{"compound": "Ta3Se2", "space_group": "I4/mmm", "method": "r2SCAN+rVV10", "average DOS within approximately ±0.2 eV of the Fermi level [states/eV per atom]": 0.406}
{"compound": "Pt₂As", "space_group": "Immm", "system": "on the lattice of Ni2As", "method": "HSE06", "average DOS within approximately ±0.2 eV of the Fermi level [states/eV per atom]": 0.276, "mean Fermi velocity ⟨vF⟩ [10⁵ m/s]": 9.628}
{"compound": "Cu3Au-type Pt₃Mg", "method": "HSE06", "remark": "doubtful", "average DOS within approximately ±0.2 eV of the Fermi level [states/eV per atom]": 0.746, "mean Fermi velocity ⟨vF⟩ [10⁵ m/s]": 4.925}
{"compound": "1T-vanadium diselenide", "system": "-0.8% biaxial strain in the (0001) plane", "method": "r2SCAN+D3(BJ)+SOC", "average DOS within approximately ±0.2 eV of the Fermi level [states/eV per atom]": 0.517, "maximum spin magnetic moment on a single atom [μB]": 1.314, "max. abs. orbital moment on a single atom [μB]": 0.026}
{"compound": "Zr₃MoN₄", "space_group": "Pmm2", "method": "rVV10", "average DOS within approximately ±0.2 eV of the Fermi level [states/eV per atom]": 0.443}
{"compound": "HfWSi", "space_group": "Ima2", "method": "revTPSS", "average DOS within approximately ±0.2 eV of the Fermi level [states/eV per atom]": 0.501}
{"compound": "Mn₂CdGe", "space_group": "I4mm", "method": "HSE06", "remark": "doubtful: the cells may be in different spin or electronic states, so their differences needn't come from the stated change", "average DOS within approximately ±0.2 eV of the Fermi level [states/eV per atom]": 0.221, "mean Fermi velocity ⟨vF⟩ [10⁵ m/s]": 3.096}
{"compound": "Zr₂InAs", "space_group": "R3m", "method": "LDA", "average DOS within approximately ±0.2 eV of the Fermi level [states/eV per atom]": 0.522, "mean Fermi velocity ⟨vF⟩ [10⁵ m/s]": 3.673}
{"compound": "SrC₆", "space_group": "R3̄m", "method": "r2SCAN+SOC", "average DOS within approximately ±0.2 eV of the Fermi level [states/eV per atom]": 0.221}
{"compound": "Sr₂Ir₂AlSi", "space_group": "P4mm", "system": "-3% biaxial strain in the (001) plane", "method": "PBEsol", "average DOS within approximately ±0.2 eV of the Fermi level [states/eV per atom]": 0.635, "E_strained − E_unstrained [meV atom⁻¹]": 24.59, "average in-plane stress (tensile positive) [GPa]": -5.462}
{"compound": "CoPtSi4", "space_group": "P4/mmm", "system": "at 9 GPa", "method": "PBEsol", "average DOS within approximately ±0.2 eV of the Fermi level [states/eV per atom]": 0.203, "directionally averaged bare plasma frequency [eV]": 5.160, "ħω_p,ab [eV]": 5.352, "c-axis unscreened plasma energy [eV]": 4.754, "orientationally averaged ρλ figure of merit [10⁻¹⁶ Ω m²]": 15.87, "basal-plane resistivity scaling figure of merit (ρ0λ) [10⁻¹⁶ Ω m²]": 15.30}
{"compound": "V₂CAl", "space_group": "R3̄m", "system": "on the lattice of V2CSn", "method": "HSE06", "average DOS within approximately ±0.2 eV of the Fermi level [states/eV per atom]": 0.596, "mean Fermi velocity ⟨vF⟩ [10⁵ m/s]": 3.902}